dissociation of adsorbed AlI₃ into AlI₂* and I* on the Al/Co-terminated (110) surface of CoAl at an I precoverage of 3.3 nm⁻², 0.91 nm² cell by harmonic transition-state theory on rev-vdW-DF2 (remark: this method missed its lab check on clean surfaces' barriers; may be too fast, as any rise to the separated fragments isn't counted) -> log10 of the forward rate constant in s⁻¹ at 200 °C 10.5, log10 of the forward rate constant in s⁻¹ at 300 °C 10.9, log10 of the forward rate constant in s⁻¹ at 400 °C 11.1, decadic logarithm of the reactive sticking coefficient at 300 °C in the absence of blocking by the layer 0.0
CH₃CHCH₃(a) → CH₃CCH₃(a) + H(a) on the Al-terminated (100) face of NiAl by harmonic transition-state theory on r²SCAN+rVV10//rev-vdW-DF2 (remark: the same calculation in rev-vdW-DF2 missed its lab check on barriers) -> log10 of the forward rate constant in s⁻¹ at 200 °C 1.2, log10 of the forward rate constant in s⁻¹ at 300 °C 3.3, log10 of the forward rate constant in s⁻¹ at 400 °C 4.8, log10 of the reverse rate constant in s⁻¹ at 300 °C, per site at unit coverages 3.0
reaction Ru(CH3)Cp(CO)2* → RuCp(CO)2* + CH3* on Ru(0001) precovered with 7.5 CO per nm², 1.59 nm² cell by harmonic transition-state theory on RPBE//rev-vdW-DF2 (remark: may be too fast, as any rise to the separated fragments isn't counted; the reactant is unbound in this method, so this means little) -> log10 of the forward rate constant in s⁻¹ at 200 °C 8.8, log10 of the forward rate constant in s⁻¹ at 300 °C 9.6, log10 of the forward rate constant in s⁻¹ at 400 °C 10.1
SiH₂F₂(ads) → SiH₂F(ads) + F(ads) on clean Si-terminated ZrSi₂(021), axes c < a < b by harmonic transition-state theory on r²SCAN+rVV10//rev-vdW-DF2 (remark: the same calculation in rev-vdW-DF2 missed its lab check on barriers; DFT didn't follow the whole path) -> log10 of the forward rate constant in s⁻¹ at 200 °C 8.6, log10 of the forward rate constant in s⁻¹ at 300 °C 9.1, log10 of the forward rate constant in s⁻¹ at 400 °C 9.5, log10 of the reverse rate constant in s⁻¹ at 300 °C, per site at unit coverages 1.1, log10 of the fraction of gas-phase collisions with the surface that lead to reaction at 300 °C -3.8
SiCl₄* scission to SiCl₃* + Cl* on Si-terminated IrSi (011) (axis convention b < a < c) precovered by 5.1 F nm⁻², 1.57 nm² cell by harmonic transition-state theory on optB88-vdW//rev-vdW-DF2 (remark: the same calculation in rev-vdW-DF2 missed its lab check on clean surfaces' barriers; the barrier may be too high, as the path starts above the reactants' lowest state; the surface itself rearranges; the layer rearranges into a higher form than its reference, and a lower one may exist; may be too fast, as any rise to the separated fragments isn't counted) -> log10 of the forward rate constant in s⁻¹ at 200 °C -8.6, log10 of the forward rate constant in s⁻¹ at 300 °C -5.0, log10 of the forward rate constant in s⁻¹ at 400 °C -2.5, decadic logarithm of the reactive sticking coefficient at 300 °C in the absence of blocking by the layer -15.8
CH₃CH(CH₃)OH(a) → CH₃CH(CH₃)O(a) + H(a) on the Mo(110) surface with a preadsorbed chlorine density of 8.0 atoms/nm², 1.12 nm² cell by harmonic transition-state theory on RPBE//rev-vdW-DF2 (remark: the layer rearranges into a higher form than its reference, and a lower one may exist; may be too fast, as any rise to the separated fragments isn't counted; the reactant is unbound in this method, so this means little) -> log10 of the forward rate constant in s⁻¹ at 200 °C 4.3, log10 of the forward rate constant in s⁻¹ at 300 °C 5.8, log10 of the forward rate constant in s⁻¹ at 400 °C 6.9
the reaction SiHCl3* → SiHCl2* + Cl* on Co/Si-terminated CoSi(100) precovered with 1.9 (EtCp) per nm², 1.56 nm² cell by harmonic transition-state theory on r²SCAN+rVV10//rev-vdW-DF2 (remark: the same calculation in rev-vdW-DF2 missed its lab check on clean surfaces' barriers; it may split as it lands; DFT didn't follow the whole path; the slab's lower magnetic state isn't used) -> log10 of the forward rate constant in s⁻¹ at 200 °C 9.8, log10 of the forward rate constant in s⁻¹ at 300 °C 10.2, log10 of the forward rate constant in s⁻¹ at 400 °C 10.6
CH₃CH(CH₃)OH(a) → CH₃CH(CH₂)OH(a) + H(a) on the Ir(111) surface with a preadsorbed chlorine density of 7.8 atoms/nm², 1.03 nm² cell by harmonic transition-state theory on optB88-vdW//rev-vdW-DF2 (remark: the same calculation in rev-vdW-DF2 missed its lab check on clean surfaces' barriers; the layer rearranges into a higher form than its reference, and a lower one may exist; the search may have missed a lower arrangement of the layer; may be too fast, as any rise to the separated fragments isn't counted) -> log10 of the forward rate constant in s⁻¹ at 200 °C 1.2, log10 of the forward rate constant in s⁻¹ at 300 °C 3.1, log10 of the forward rate constant in s⁻¹ at 400 °C 4.5, decadic logarithm of the reactive sticking coefficient at 300 °C in the absence of blocking by the layer -9.4